First-principles data

Task: estimate the HSE06//r²SCAN+rVV10 result for the reaction O(surface) + 2 HF(g) → 2 F(surface) + H2O(g) on clean (101) surface of anatase TiO2 with 3.4 O nm⁻² exchanged for F at a ratio of 2 F per O (cell area 1.16 nm²) (remark: not checked against measurements).
Answer: mean reaction energy (from zero up to this coverage) -1.31 eV and mean reaction energy (from 2.6 per nm² up to this coverage) -1.28 eV

Task: estimate the r2SCAN result for an O atom (bonded to 1 In, 2 Ga and 1 Zn; to 1 In and 2 Ga without the defect; 3.13 Å from the defect) at interstitial H (charge +1; as a hydroxyl; nearest metals Ga at 2.2 Å, Zn at 2.3 Å, Zn at 2.4 Å, In at 3.1 Å and Ga at 3.1 Å) in amorphous InGaZnO4 of low density (4.75 g/cm³) (remark: not checked against measurements; a learned potential made the glass; includes a lasting rearrangement of the glass; without the cell's charged background, about 0.2 eV higher per unit of positive charge; with the core hole its sign may differ).
Answer: initial-state O 1s binding-energy shift (relative to its element's mean in the defect-free film) 0.68 eV and initial-state O 1s binding-energy shift (relative to the same atom without the defect) 0.17 eV

Task: estimate the r²SCAN-D4//ωB97X-D3(BJ) result for gaseous CrO2H(OiPr) (name: hydrido(isopropoxo)dioxochromium) (remark: not checked against measurements; the double hybrid and the other functionals disagree).
Answer: vertical ionization energy 10.56 eV, adiabatic ionization energy (the cation is rearranged) 7.54 eV, vertical electron affinity 1.56 eV, adiabatic electron affinity 2.29 eV and anion vertical detachment energy 2.73 eV

Q: What does rev-vdW-DF2//r²SCAN+rVV10 give for the reaction La(CH3COO)2* + F* → La vacancy + LaF(CH3COO)2(g) at a top La atom (originally bonded to 9 F) on (0001) facet of LaF3 (cell area 1.33 nm²) (remark: not checked against measurements)?
A: The desorption energy of the etch product is 5.24 eV.

Q: What does r²SCAN + Landauer transport give for the bcc Mo(110) / about 5 Å of melt-quenched TaN / bcc Mo(110) junction (the lowest in energy of 3 small samples, listed from the bottom up, close-packed rows parallel) (remark: this method missed its lab check on sharp joins of pure metals; a learned potential made the glass; the film has reacted with the leads)?
A: The specific resistance is 2.49 fΩ m², the mean electron reflection probability is 74.3 % and the Landauer conductance per area is 0.2980 ×10¹⁵ S/m².

Task: estimate the r²SCAN-D4//ωB97X-D3(BJ) result for the gas-phase dissociative electron attachment e⁻ + Si(vinyl)Cl2 → SiCl2 + C2H3⁻ (remark: not checked against measurements).
Answer: thermochemical threshold energy at 0 K 2.01 eV

Q: What does LDA on r²SCAN+rVV10 geometries give for an antipolar Pbca ZrO2 (001) slab in vacuum (2 cation layers) (Miller indices referred to a 10.1 × 5.3 × 5.1 Å cell, clean surface) (remark: not checked against measurements; the film left that phase as it relaxed, and what it became depends on the search)?
A: The excess energy per surface area (mean of both faces, relative to the crystal) is 1.571 J/m², the energy relative to the bulk monoclinic (P21/c) phase is 1325.0 meV per cation and the magnitude of the difference between its faces' vacuum levels is 0.00 eV.

Q: What does r²SCAN with semicore states give for a Zn atom (bonded to 4 O at 1.90 to 2.11 Å) in amorphous In-Zn oxide (In:Zn = 1:5) (defect-free, quenched sample 1) (remark: such values missed their lab check; a learned potential made the glass)?
A: The quadrupole coupling C_Q of ⁶⁷Zn is -26.0 MHz.

Task: estimate the r²SCAN+rVV10 result for a polar tetragonal (P4mm) PbTiO3(001) slab between the (001) faces of two short-circuited platinum electrodes (17 cation-containing layers, PbO facing the electrodes, film at -3% equibiaxial strain, face-centred cubic Pt strained into registry with it, atomically abrupt, monodomain) (remark: the same calculation in HSE06 missed its lab check).
Answer: electron barrier (interface that the polarization points away from) 1.71 eV, electron barrier (interface that the polarization points toward) 0.92 eV, hole barrier (interface that the polarization points away from) 0.37 eV and hole barrier (interface that the polarization points toward) 1.17 eV

Q: What does r²SCAN+rVV10 give for a rutile cell of 8 TiO2 formula units with 2 Ti replaced with Sc and 1 O atom removed (lowest-energy configuration found, (101) film coherently strained to MoO2, space group P1, ideal rutile axes) (remark: not checked against measurements)?
A: The lattice constant a is 4.620 Å, the lattice constant b is 4.851 Å, the lattice constant c is 3.031 Å, the volume per formula unit is 33.87 Å³ and the largest deviation of a cell angle from 90° is 3.9 degrees.

Q: What does LDA give for polar orthorhombic (Pca21) HfO2 with Y on 12.5% of the cation sites and Ta on 12.5% of the cation sites (zero stress, one Hf24Y4Ta4O64 SQS supercell, best unconstrained minimum-energy path found for switching 32 f.u.) (remark: not checked against measurements)?
A: The switching barrier is 40.4 meV per formula unit.

Q: What does RPBE give for S at the bcc Mo Σ13 (510)[001] symmetric tilt boundary (areal solute density 1/0.76 nm⁻²) (remark: only its sign in r2SCAN was checked against measurements)?
A: The Rice-Wang change in the work of separation per solute atom (negative if embrittling) (solute at its most stable site on either fracture surface) is -2.07 eV.